Computed values

Formula; Case; Functional; Remark; ²⁹Si isotropic hyperfine coupling constant [MHz]; Axial component b of the ²⁹Si hyperfine tensor (A∥ = a + 2b) [MHz]
Si; complex formed by a substitutional gold dopant and an interstitial fluorine atom, charge +1, spin 1/2, about Cs symmetry, nucleus: Si with 4 Si at 2.34 to 2.36 Å, 5.79 Å from the atom with the most spin; DD-PBE0 on HSE06 geometries; the isotropic part lacks core polarization; -12.6; -2.03